First-principles data

The recoil ejection of F from the surface of reconstructed amorphous SiO2 surface with free OH, with 0.7 HF/nm² added (kick along the outward normal to the F atom, which has 1 F-Si bond to the surface and is outermost, 1.45 nm² cell at 0 K) was studied in r2SCAN molecular dynamics (remark: not checked against measurements; a learned potential made the glass; from the kinematics of one elastic head-on hit from behind, so not a sputtering threshold), where its minimum He ion energy to give the threshold recoil equals 14.4 eV, its minimum Ne ion energy to give the threshold recoil equals 8.29 eV, its minimum Ar ion energy to give the threshold recoil equals 9.48 eV, its minimum Kr ion energy to give the threshold recoil equals 13.7 eV, its minimum Xe ion energy to give the threshold recoil equals 18.7 eV and its minimum electron energy to give the threshold recoil equals 67.3 keV. Within HSE06, interstitial hydrogen next to a lanthanum-for-hafnium substitution in o-hafnium oxide (Pca21) (charge +1, spin 1/2, about C1 symmetry, nucleus: O with 1 O at 2.07 Å, 2 Hf at 2.09 to 2.11 Å and 1 La at 2.30 Å, with the most spin) (remark: a lower, rearranged state exists; the electron may be partly the host's own) is found to have a net p spin on the atom (in its PAW sphere) of 0.456 electrons.